Computed values

RuSi (Pm-3m), W on Ru's site
functional: GGA-PBEsol
remark: not checked against measurements
formation energy relative to the most stable W site in the extreme Ru-rich limit, where a native defect has zero formation energy: 0.00 eV
formation energy relative to the most stable W site in the extreme Si-rich limit, where a native defect has zero formation energy: 0.00 eV
defect formation energy relative to the lowest-energy W site, with chemical potentials halfway between their extremes: 0.00 eV

nickel disilicide (No. 225), W incorporated on the Si sublattice
functional: RPBE
remark: not checked against measurements; the real crystal may never be dilute in its defects
formation energy relative to the most stable W site in the extreme Ni-rich limit, where a native defect has zero formation energy: 0.62 eV
formation energy relative to the most stable W site in the extreme Si-rich limit, where a native defect has zero formation energy: 2.27 eV
defect formation energy relative to the lowest-energy W site, with chemical potentials halfway between their extremes: 1.29 eV

Ni2Al3 (P-3m1), W on Al's site, the 1a Al site
functional: GGA-PBEsol
remark: not checked against measurements
formation energy relative to the most stable W site in the extreme Ni-rich limit, where a native defect has zero formation energy: 1.17 eV
formation energy relative to the most stable W site in the extreme Al-rich limit, where a native defect has zero formation energy: 1.78 eV
defect formation energy relative to the lowest-energy W site, with chemical potentials halfway between their extremes: 1.47 eV

Al3Ti (I4/mmm), W on Ti's site, D022 structure
functional: RPBE
remark: not checked against measurements
formation energy relative to the most stable W site in the extreme Al-rich limit, where a native defect has zero formation energy: 0.00 eV
formation energy relative to the most stable W site in the extreme Ti-rich limit, where a native defect has zero formation energy: 0.00 eV
defect formation energy relative to the lowest-energy W site, with chemical potentials halfway between their extremes: 0.00 eV